Calculated properties

HSE06 run on Mg substituting for In near the a-HfO₂/a-In₂O₃ interface, 3.0 Å deep in a-In₂O₃, measured from interface 1 (remark: one site in one model; the glass itself may hold the carrier; includes a wider rearrangement of the stack; this method missed its lab check) finished: thermodynamic charge-state transition energy (+1/-1) measured from the valence band top of amorphous In₂O₃ = 1.39 eV